First-principles data

[DFT (r2SCAN)] Ga4 Ir2 Ni1 Sr1 in R3̄m, no. 166: Sr-4d N(EF) per eV per Sr atom = 0.41, Ni-3d N(EF) per eV per Ni atom = 0.48, Ir-5d N(EF) per eV per Ir atom = 0.49, Ga-4s N(EF) per eV per Ga atom = 0.038, Ga-4p N(EF) per eV per Ga atom = 0.25
[DFT (r2SCAN)] CaPd4As2 in Cmmm: Ca-3d N(EF) per eV per Ca atom = 0.26, Pd-4d N(EF) per eV per Pd atom = 0.31, As-4s N(EF) per eV per As atom = 0.029, As-4p N(EF) per eV per As atom = 0.40
[DFT (r2SCAN)] Al1 Ru2 W1 in Fm3̄m, no. 225: Ru-4d N(EF) per eV per Ru atom = 0.88, W-5d N(EF) per eV per W atom = 1.42, Al-3p N(EF) per eV per Al atom = 0.11
[DFT (r2SCAN)] Ni1 Pt6 Sn1 in P4/mmm, no. 123: Ni-3d N(EF) per eV per Ni atom = 0.76, Pt-5d N(EF) per eV per Pt atom = 0.87, Sn-5s N(EF) per eV per Sn atom = 0.12, Sn-5p N(EF) per eV per Sn atom = 0.18